First-principles data

With r2SCAN shifted to the HSE06 gap, we obtain for BaNdNpO6 in P-31c (remark: 4f levels left out) a threshold energy for direct absorption of 1 per micrometer of 3.35 eV, a theoretical absorption onset energy minus bandgap of 0.14 eV, a threshold energy for direct absorption of 10 per micrometer of 4.27 eV, a direct absorption coefficient at 589 nm of 0.00 per μm and an ideal solar conversion efficiency of a 0.5 micron thick PV cell without phonon-assisted absorption of 1.7 %.
With r2SCAN+rVV10 shifted to the HSE06 gap, we obtain for C7H11NO4 in P21 a threshold energy for direct absorption of 1 per micrometer of 6.31 eV, a theoretical absorption onset energy minus bandgap of 0.00 eV, a threshold energy for direct absorption of 10 per micrometer of 6.43 eV, a direct absorption coefficient at 589 nm of 0.00 per μm and an ideal solar conversion efficiency of a 0.5 micron thick PV cell without phonon-assisted absorption of 0.0 %.
With r2SCAN shifted to the HSE06 gap, we obtain for SmBiW2O9 in Pnma (remark: 4f levels left out) a threshold energy for direct absorption of 1 per micrometer of 4.52 eV, a theoretical absorption onset energy minus bandgap of 0.12 eV, a threshold energy for direct absorption of 10 per micrometer of 5.02 eV, a direct absorption coefficient at 589 nm of 0.00 per μm and an ideal solar conversion efficiency of a 0.5 micron thick PV cell without phonon-assisted absorption of 0.0 %.
Calculations on RbTlMgCl6 in P312 with r2SCAN+rVV10 shifted to the HSE06 gap yield a threshold energy for direct absorption of 1 per micrometer of 3.79 eV, a theoretical absorption onset energy minus bandgap of 0.08 eV, a threshold energy for direct absorption of 10 per micrometer of 4.07 eV, a direct absorption coefficient at 589 nm of 0.00 per μm and an ideal solar conversion efficiency of a 0.5 micron thick PV cell without phonon-assisted absorption of 0.3 %.
Calculations on Rb2SnCl2F2 in I4/mmm with r2SCAN+rVV10 shifted to the HSE06 gap yield a threshold energy for direct absorption of 1 per micrometer of 3.16 eV, a theoretical absorption onset energy minus bandgap of 0.00 eV, a threshold energy for direct absorption of 10 per micrometer of 3.40 eV, a direct absorption coefficient at 589 nm of 0.00 per μm and an ideal solar conversion efficiency of a 0.5 micron thick PV cell without phonon-assisted absorption of 3.0 %.
Calculations on ZnVF6 in P-1 with r2SCAN+U shifted to the HSE06 gap yield a threshold energy for direct absorption of 1 per micrometer of 3.36 eV, a theoretical absorption onset energy minus bandgap of 0.09 eV, a threshold energy for direct absorption of 10 per micrometer of 5.41 eV, a direct absorption coefficient at 589 nm of 0.00 per μm and an ideal solar conversion efficiency of a 0.5 micron thick PV cell without phonon-assisted absorption of 1.1 %.
With r2SCAN shifted to the HSE06 gap, we obtain for Fr3AmSb2O6 in P-3m1 a threshold energy for direct absorption of 1 per micrometer of 3.06 eV, a theoretical absorption onset energy minus bandgap of 0.16 eV, a threshold energy for direct absorption of 10 per micrometer of 3.10 eV, a direct absorption coefficient at 589 nm of 0.00 per μm and an ideal solar conversion efficiency of a 0.5 micron thick PV cell without phonon-assisted absorption of 1.8 %.
With r2SCAN shifted to the HSE06 gap, we obtain for LaTiTaO6 in C2 a threshold energy for direct absorption of 1 per micrometer of 5.32 eV, a theoretical absorption onset energy minus bandgap of 0.15 eV, a threshold energy for direct absorption of 10 per micrometer of 5.43 eV, a direct absorption coefficient at 589 nm of 0.00 per μm and an ideal solar conversion efficiency of a 0.5 micron thick PV cell without phonon-assisted absorption of 0.0 %.
Calculations on RbNaYCl5 in C2/c with r2SCAN+rVV10 shifted to the HSE06 gap yield a threshold energy for direct absorption of 1 per micrometer of 6.44 eV, a theoretical absorption onset energy minus bandgap of 0.18 eV, a threshold energy for direct absorption of 10 per micrometer of 6.65 eV, a direct absorption coefficient at 589 nm of 0.00 per μm and an ideal solar conversion efficiency of a 0.5 micron thick PV cell without phonon-assisted absorption of 0.0 %.
With r2SCAN shifted to the HSE06 gap, we obtain for K2AcNpO6 in P21/c a threshold energy for direct absorption of 1 per micrometer of 4.11 eV, a theoretical absorption onset energy minus bandgap of 1.07 eV, a threshold energy for direct absorption of 10 per micrometer of 4.27 eV, a direct absorption coefficient at 589 nm of 0.00 per μm and an ideal solar conversion efficiency of a 0.5 micron thick PV cell without phonon-assisted absorption of 0.2 %.
With r2SCAN+rVV10 shifted to the HSE06 gap, we obtain for C12H10CrO3S in P21 a threshold energy for direct absorption of 1 per micrometer of 4.12 eV, a theoretical absorption onset energy minus bandgap of 0.01 eV, a threshold energy for direct absorption of 10 per micrometer of 4.18 eV, a direct absorption coefficient at 589 nm of 0.00 per μm and an ideal solar conversion efficiency of a 0.5 micron thick PV cell without phonon-assisted absorption of 0.0 %.
Calculations on RbLi2AsI6 in R-3 with r2SCAN+rVV10 shifted to the HSE06 gap yield a threshold energy for direct absorption of 1 per micrometer of 3.40 eV, a theoretical absorption onset energy minus bandgap of 0.05 eV, a threshold energy for direct absorption of 10 per micrometer of 3.41 eV, a direct absorption coefficient at 589 nm of 0.00 per μm and an ideal solar conversion efficiency of a 0.5 micron thick PV cell without phonon-assisted absorption of 1.7 %.
With r2SCAN+rVV10 shifted to the HSE06 gap, we obtain for C6H13NO2 in P1 a threshold energy for direct absorption of 1 per micrometer of 6.91 eV, a theoretical absorption onset energy minus bandgap of 0.09 eV, a threshold energy for direct absorption of 10 per micrometer of 7.80 eV, a direct absorption coefficient at 589 nm of 0.00 per μm and an ideal solar conversion efficiency of a 0.5 micron thick PV cell without phonon-assisted absorption of 0.0 %.
With r2SCAN+U+rVV10 shifted to the HSE06 gap, we obtain for CsNaFeBr4 in P-1 a threshold energy for direct absorption of 1 per micrometer of 3.88 eV, a theoretical absorption onset energy minus bandgap of 0.30 eV, a threshold energy for direct absorption of 10 per micrometer of 4.93 eV, a direct absorption coefficient at 589 nm of 0.00 per μm and an ideal solar conversion efficiency of a 0.5 micron thick PV cell without phonon-assisted absorption of 0.2 %.
With r2SCAN shifted to the HSE06 gap, we obtain for Er2ZnS4 in Pnma (remark: 4f levels left out) a threshold energy for direct absorption of 1 per micrometer of 3.81 eV, a theoretical absorption onset energy minus bandgap of 0.46 eV, a threshold energy for direct absorption of 10 per micrometer of 4.25 eV, a direct absorption coefficient at 589 nm of 0.00 per μm and an ideal solar conversion efficiency of a 0.5 micron thick PV cell without phonon-assisted absorption of 0.6 %.
Calculations on zinc metastannate in R-3c with r2SCAN shifted to the HSE06 gap yield a threshold energy for direct absorption of 1 per micrometer of 3.51 eV, a theoretical absorption onset energy minus bandgap of 0.35 eV, a threshold energy for direct absorption of 10 per micrometer of 4.35 eV, a direct absorption coefficient at 589 nm of 0.00 per μm and an ideal solar conversion efficiency of a 0.5 micron thick PV cell without phonon-assisted absorption of 1.3 %.